## NiPt2B2 in R-3m, (0001) surface, no spin
DFT (PBE) results
electron work function: 5.20 eV

## NbCuF$_{6}$ in #163
a learned potential, on slabs that it relaxed and DFT didn't results
weighted surface energy ⟨γ⟩ from the Wulff construction (slabs optimised with an ML potential, not with DFT): 0.15 J m-2
relative area of the predominant {hkl} family on the equilibrium crystal shape (ECS), from MLIP-optimized slabs without DFT reoptimization: 59 %
equilibrium morphology flatness from MLFF-optimised slabs without DFT re-optimisation: 1
Wulff shape elongation (MLIP-relaxed slabs, no DFT relaxation): 1.2
equilibrium morphology sphericity (slabs optimised by ML potential, not by DFT): 0.93

## YLiTe$_{2}$ in #166, interstitial hydrogen atom
r2SCAN+rVV10, against HSE06's band edges results
depth of the defect's deepest level from the nearer band edge: 0.70 eV
donor transition level below the conduction band minimum: 0.88 eV
H$_{i}$ acceptor level above the VBM: 0.70 eV

## ZrLaGe in #139
r2SCAN meta-GGA results
computed band-gap energy: 0.00 eV

## TlPd$_{5}$As in #123
r2SCAN meta-GGA results
formation energy: -0.38 eV atom⁻¹

## NV⁻ in diamond (ε = (−0.5, −0.5, 0)%)
r2SCAN with broken-symmetry determinants results
singlet-minus-triplet energy difference: 0.29 eV

## C15 Fe$_{2}$Zr
r2SCAN meta-GGA results
ρ$_{calc}$: 7.53 g cm⁻³
energy above the lowest-energy combination of other phases: -86 meV per atom
cohesion energy: 5.21 eV atom⁻¹
N(E$_{F}$): 0.60 per eV per atom
observed: density = 7614 kg/m³ (C15 Laves, polycrystal, theoretical density from lattice constant, XRD)

## Ru$_{2}$TbP$_{2}$ in #139, interstitial hydrogen atom
DFT (PBE) results
remark: 4f moments left out
interstitial hydrogen binding energy: -0.80 eV
volume change on inserting one H atom: 3.4 Å³
Δμ$_{tot}$ of the cell upon incorporation of a single H atom: 0.00 μB

## Re$_{3}$W$_{3}$Zr$_{2}$Y in #164
r2SCAN meta-GGA results
cell volume per atom: 18.4 Å³ per atom

## ScInS3 in I41/amd
r2SCAN meta-GGA results
ρ$_{calc}$: 3.63 g cm⁻³
energy above the lowest-energy combination of other phases: 29 meV per atom
cohesion energy: 4.51 eV atom⁻¹

## Sb2O3 in Pccn
r2SCAN meta-GGA results
formation energy: -1.40 eV atom⁻¹
observed: formation enthalpy = -705 kJ/mol (orthorhombic, 298 K)

## Al on Al(100) at −2% strain, at 240 K and 0.5 ML/s
VASP (PBE) results
energy barrier for descending a step: 0.279 eV
common logarithm of the number of islands per square centimeter: 13.04
fraction of the seed layer still exposed at 1 ML: 3.86 %
atoms exchanged into the seed: 0.0 %